Calculated properties

Q: What does HSE06 give for Fe on Ga's site next to a vacancy of N in wurtzite GaN in P63mc (charge +3, spin 5/2, about C3v symmetry, nucleus: Ga with 4 N at 1.93 to 1.95 Å, 5.0 Å from the atom with the most spin, mean of 3 alike) (remark: the isotropic part lacks core polarization)?
A: The smallest-magnitude principal value of the ⁶⁹Ga hyperfine tensor is 0.23 MHz, the ⁶⁹Ga A-tensor eigenvalue of intermediate magnitude is 0.30 MHz and the largest-magnitude principal value of the ⁶⁹Ga hyperfine tensor is 0.70 MHz.

Q: What does HSE06 give for Cr_{Ga} in β-Ga2O3 (charge +1, spin 1, on the Ga site with 6 O at a mean 2.00 Å, about Cs symmetry, nucleus: Ga with 4 O at 1.82 to 1.89 Å, 3.32 Å from the atom with the most spin, mean of 2 alike) (remark: the isotropic part lacks core polarization)?
A: The smallest-magnitude principal value of the ⁶⁹Ga hyperfine tensor is 14.6 MHz, the ⁶⁹Ga A-tensor eigenvalue of intermediate magnitude is 14.8 MHz and the largest-magnitude principal value of the ⁶⁹Ga hyperfine tensor is 18.4 MHz.